First-principles data

bare CoSi2(111), ending in a Si-Co-Si trilayer, surface Si atom (bonded to 4 Co and 2 Si, and to Hf of the adsorbate; 1.5 Å below the adsorbate-free surface's top heavy atom) beside reacted HfCl4 (split into Cl3Hf (on Co and Si) and Cl (on Co and Si)), coverage 0.91 per nm²; PBEsol ΔSCF on r2SCAN+rVV10 geometries (remark: its lab check passed, but had no case like this; other products may be lower); Si 2p3/2 XPS peak position on a Fermi-referenced binding-energy scale calibrated with one measured line 99.52 eV; binding energy offset of the silicon 2p3/2 photoemission peak from the substrate's own peak -0.06 eV
dehydrated amorphous SiO2 surface exposing strained silicon atoms and bearing 1.4 free OH groups per square nanometer, surface Si atom (bonded to 4 O, and to S of the adsorbate; 1.5 Å below the adsorbate-free surface's top heavy atom) beside intact adsorbed MeSH, coverage 0.69 per nm²; HSE06 ΔSCF on r2SCAN+rVV10 geometries (remark: its lab check passed, but had no case like this; one small patch, and a learned potential made the glass; the surface is metastable, as it has a lower form); binding energy Eb of the silicon 2p3/2 level with respect to the vacuum level of the surface without adsorbates (calibrated to one measured line) 109.40 eV; binding energy offset of the silicon 2p3/2 photoemission peak from the substrate's own peak 0.55 eV
H-terminated Si(111) (one H per top-layer Si atom), surface Si atom (bonded to 3 Si, and to Si of the adsorbate; 0.1 Å above the adsorbate-free surface's top heavy atom) beside the adsorbed product of the step Si-H* + SiMe3(NMe2) → Si-SiMe3* + HNMe2, coverage 0.87 per nm²; r2SCAN ΔSCF on r2SCAN+rVV10 geometries (remark: its lab check passed, but had no case like this; the product may have lower forms); binding energy Eb of the silicon 2p3/2 level with respect to the vacuum level of the surface without adsorbates (calibrated to one measured line) 103.90 eV; binding energy offset of the silicon 2p3/2 photoemission peak from the substrate's own peak -0.09 eV; initial-state term of ΔEB(Si 2p3/2) relative to the substrate line -0.18 eV; relaxation contribution to the Si 2p3/2 chemical shift with respect to the substrate peak 0.09 eV
a-Si3N4 surface at coverages of 4.3 nm⁻² for NH2 and 4.3 nm⁻² for NH, surface Si atom (bonded to 5 N; 3.0 Å below the adsorbate-free surface's top heavy atom) beside reacted benzaldehyde (inserted into a surface Si-N bond), coverage 0.86 per nm²; r2SCAN ΔSCF on r2SCAN+rVV10 geometries (remark: its lab check passed, but had no case like this; one small patch, and a learned potential made the glass; the surface is metastable, as it has a lower form; other products may be lower); binding energy Eb of the silicon 2p3/2 level with respect to the vacuum level of the surface without adsorbates (calibrated to one measured line) 105.62 eV; binding energy offset of the silicon 2p3/2 photoemission peak from the substrate's own peak 0.39 eV; initial-state term of ΔEB(Si 2p3/2) relative to the substrate line 0.48 eV; relaxation contribution to the Si 2p3/2 chemical shift with respect to the substrate peak -0.09 eV
bare (110)-oriented molybdenum surface, Si atom (bonded to 3 Cl and Si; one of 2 alike) of intact adsorbed Si2Cl6, coverage 0.89 per nm²; RPBE ΔSCF on r2SCAN+rVV10 geometries (remark: its lab check passed, but had no case like this; at best metastable, as a reacted form is lower); Si 2p3/2 XPS peak position on a Fermi-referenced binding-energy scale calibrated with one measured line 102.35 eV
bare (010) surface of NiSi (space group Pnma, b < a and b < c), Si atom (bonded to C and 3 Cl, and to Si of the surface) of intact adsorbed SiMeCl3, coverage 0.89 per nm²; r2SCAN ΔSCF on r2SCAN+rVV10 geometries (remark: its lab check passed, but had no case like this; the thin slab distorts; the surface is metastable, as it has a lower form; at best metastable, as a reacted form is lower); Si 2p3/2 XPS peak position on a Fermi-referenced binding-energy scale calibrated with one measured line 101.39 eV; binding energy offset of the silicon 2p3/2 photoemission peak from the substrate's own peak 1.82 eV; initial-state term of ΔEB(Si 2p3/2) relative to the substrate line 1.25 eV; relaxation contribution to the Si 2p3/2 chemical shift with respect to the substrate peak 0.57 eV
bare (111)-oriented iridium surface, Si atom (in C3H9Si; bonded to 3 C, and to Ir of the surface) of reacted SiMe3Cl (split into C3H9Si (on Ir) and Cl (on Ir)), coverage 0.98 per nm²; r2SCAN ΔSCF on r2SCAN+rVV10 geometries (remark: its lab check passed, but had no case like this; other products may be lower); Si 2p3/2 XPS peak position on a Fermi-referenced binding-energy scale calibrated with one measured line 98.84 eV
bare C54-TiSi2(001), surface Si atom (bonded to Si and 3 Ti, and to C of the adsorbate; 0.1 Å above the adsorbate-free surface's top heavy atom) beside intact adsorbed CO, coverage 0.64 per nm²; PBEsol ΔSCF on r2SCAN+rVV10 geometries (remark: its lab check passed, but had no case like this; the thin slab distorts; the surface is metastable, as it has a lower form); Si 2p3/2 XPS peak position on a Fermi-referenced binding-energy scale calibrated with one measured line 99.42 eV; binding energy offset of the silicon 2p3/2 photoemission peak from the substrate's own peak 0.26 eV
clean NiAl(110), Si atom (in Cl2HSi; bonded to H and 2 Cl, and to Ni of the surface) of reacted SiHCl3 (split into Cl2HSi (on Ni) and Cl (on Al and Ni)), coverage 1.08 per nm²; r2SCAN ΔSCF on r2SCAN+rVV10 geometries (remark: its lab check passed, but had no case like this; other products may be lower); Si 2p3/2 XPS peak position on a Fermi-referenced binding-energy scale calibrated with one measured line 101.01 eV
bare Rh(111), Si atom (in C2H6Si; bonded to 2 C, and to 3 Rh of the surface) of reacted SiMe3Cl (split into C2H6Si (on Rh), CH3 (on Rh) and Cl (on Rh)), coverage 1.01 per nm²; PBEsol ΔSCF on r2SCAN+rVV10 geometries (remark: its lab check passed, but had no case like this; other products may be lower); Si 2p3/2 XPS peak position on a Fermi-referenced binding-energy scale calibrated with one measured line 99.35 eV
(2×1)-reconstructed Si0.5Ge0.5(100) with each dimer atom capped by a single H, surface Si atom (bonded to H and 2 Ge, and to O of the adsorbate; 0.3 Å above the adsorbate-free surface's top heavy atom) beside reacted N2O (split into N2 (with no bond to the surface) and O (on Si)), coverage 0.82 per nm²; HSE06 ΔSCF on r2SCAN+rVV10 geometries (remark: one random arrangement of the alloy; other products may be lower); binding energy Eb of the silicon 2p3/2 level with respect to the vacuum level of the surface without adsorbates (calibrated to one measured line) 105.06 eV; binding energy offset of the silicon 2p3/2 photoemission peak from the substrate's own peak 1.06 eV
clean amorphous InGaZnO4, Si atom (bonded to N and 3 C) of intact adsorbed SiMe3(NMe2), coverage 0.86 per nm²; HSE06 ΔSCF on r2SCAN+rVV10 geometries (remark: its lab check passed, but had no case like this; one small patch, and a learned potential made the glass); binding energy Eb of the silicon 2p3/2 level with respect to the vacuum level of the surface without adsorbates (calibrated to one measured line) 106.81 eV